First-principles data

| Crystal | Symmetry | Case | Method | Remark | Result |
|---|---|---|---|---|---|
| GaAlGeO5 | Pc | Sn_Ga (6-fold site), substitution level 1/4 | MACE-MPA-0 (machine-learned potential) | - | substitution energy 1.33 eV |
| GeSi9C4 | Cm | As substituting for Si (site 4 of 9), 1 in 18 | PBEsol | doubtful: it relaxed to a cell whose proportions differ from the given one's by over 8% | substitution energy 0.78 eV |
| Co2NiCu | I4/mmm | - | PBEsol | - | density of states within about 0.2 eV of the Fermi level 1.161 states/eV per atom; mean Fermi velocity 2.663 10⁵ m/s; spin polarisation near the Fermi level -71.90 %; largest spin moment on one atom 1.662 μB |
| Cu6AsPS8 | Pm | - | r²SCAN | - | calculated band gap 0.26 eV |
| ZrTiSi4(110) surface | F222 | film thickness 8.5 Å | PBEsol | - | mean distance to the nearest neighbour 2.535 Å; distance between the film's outermost nuclei 7.574 Å; shortest distance between two atoms 2.451 Å |
| YSc7In4N12 | I4mm | - | r²SCAN+rVV10 | - | volume 12.0 Å³ per atom |
| Sr2CuO4 | - | (001) thin film, approximately 12 Å thick, indexed in the ordered unit cell, with Ba on the outermost Sr sites | PBEsol | - | work function 3.22 eV |
| Sn2S3Se | P3m1 | As_S (site 3 of 3), substitution level 1/12 | PBE+D3 | doubtful: the moment doesn't fit the electron count, so bands are partly filled on this k-mesh | net spin moment of the cell 0.686 μB; largest spin moment on one atom 0.270 μB |